First-principles data

polar Pca2₁ Hf0.5Zr0.5O2 with cation-site fractions of 3.12% Mg and 6.25% Ta (fully relaxed, single Zr15Hf14Ta2MgO64 SQS) was studied in DFT-HSE06 (remark: not checked against measurements), where its a-axis lattice parameter equals 5.250 Å, its unit-cell parameter b equals 5.030 Å and its c-axis lattice parameter equals 5.063 Å.